* ordered MgAs0.5P3.5 in P1, No. 1, -1% uniaxial strain along [001]: PET-OMAD-S (machine-learned potential) volume per atom 19.6 Å^3/atom
* GaInO3 in P2/m: GGA-PBEsol a-axis lattice constant 5.034 Å, length of lattice vector b 3.289 Å, unit-cell edge length c 10.74 Å, ρ_calc 4.345 g/cm3, ⟨dNN⟩ 1.864 Å, conventional unit cell angle β 91.90 degrees